Computed values

LiCuZrS₃ (lithium copper zirconium sulfide) (space group Cmcm) / GGA-PBE / lattice constant a 3.654 Å / b 12.35 Å / unit-cell edge length c 9.775 Å / crystallographic density Dx 3.883 g cm⁻³ / ⟨dNN⟩ 2.411 Å / shortest center-to-vertex distance in the S coordination polyhedron 2.273 Å
Mn-Co-Pt-Pd compound MnCoPt₃Pd₃ (space group P4̄m2), -2.4% uniaxial strain parallel to [001] / GGA-PBE / lattice constant a 3.935 Å / unit-cell edge length c 7.629 Å / crystallographic density Dx 14.32 g cm⁻³ / ⟨dNN⟩ 2.729 Å / shortest center-to-vertex distance in the Mn coordination polyhedron 2.759 Å / longest Mn bond length in the first coordination shell 2.782 Å
BiSbTe₃, 2D form, in-plane uniaxial ε = +1.5%, ⊥ shortest lattice translation / GGA-PBEsol / lattice constant a 4.261 Å / b 7.550 Å / ⟨dNN⟩ 3.023 Å / geometric thickness (center to center of the outermost atoms) 7.412 Å / shortest center-to-vertex distance in the Te coordination polyhedron 2.963 Å / longest Te bond length in the first coordination shell 3.205 Å
Sr3HfTiO7 (space group I4mm) / r²SCAN / lattice constant a 4.018 Å / unit-cell edge length c 20.58 Å / crystallographic density Dx 6.011 g cm⁻³ / ⟨dNN⟩ 2.133 Å
CsCl-type thallium monoiodide / GGA-PBEsol / lattice constant a 4.129 Å / crystallographic density Dx 7.814 g cm⁻³ / ⟨dNN⟩ 3.576 Å [experiment: a = 4.2 Å (cP2), density 7.45 g/cm³ (red cubic)]
hexagonal dipraseodymium trioxide / GGA-PBE / lattice constant a 3.834 Å / unit-cell edge length c 6.008 Å / crystallographic density Dx 7.161 g cm⁻³ / ⟨dNN⟩ 2.377 Å / shortest center-to-vertex distance in the Pr coordination polyhedron 2.307 Å / longest Pr bond length in the first coordination shell 2.655 Å [experiment: a = 3.86, c = 6.018 Å (La2O3 type), density 6.88 g/cm³ (trigonal)]
Ta-W-Mo compound TaWMo (space group Fmm2), +0.8% biaxial strain parallel to (001) / DFT-LDA / lattice constant a 3.188 Å / b 4.546 Å / unit-cell edge length c 13.26 Å / crystallographic density Dx 15.93 g cm⁻³ / ⟨dNN⟩ 2.697 Å / shortest center-to-vertex distance in the W coordination polyhedron 2.673 Å
Fe6HgSi4 (space group R-3m) / GGA-PBE / lattice constant a 4.977 Å / unit-cell edge length c 19.35 Å